Simulation summary

Within DD-r²SCANH with spin-orbit coupling, KLiZnS2 [I-4m2] is found to have an excess of the least direct gap over the band gap by DD-r2SCANH of 0.03 eV.